{"formula": "m-hafnium oxide", "case": "Ba_Hf-Ta_Hf, charge 0, spin 1/2, about C1 symmetry, nucleus: Ta with 7 O at 1.85 to 2.24 Å, part of the defect, 4.68 Å from the atom with the most spin", "xc": "r²SCAN on HSE06 geometries", "remark": "this charge is never the stable one", "Voronoi atomic spin population ρ [electrons]": 0.000}
{"formula": "Q³ α-cristobalite SiO2(101) surface (4.9 SiOH nm⁻²)", "case": "band of the symmetric C-H stretch of CH2 bonded to two C (one mode per cell) at the reacting site after the step Ru(chd)(CO)3 → Ru(chd)(CO)2* + CO (chd = 1,3-cyclohexadiene), simulation cell of 1.6 nm²", "xc": "r²SCAN+rVV10", "remark": "such values missed their lab check in r2SCAN+rVV10; the product may have lower forms", "ν̃_harm [cm⁻¹]": 3000, "anharmonicity-corrected wavenumber (Morse model) [cm⁻¹]": 2865, "harmonic frequency with H replaced by D [cm⁻¹]": 2187}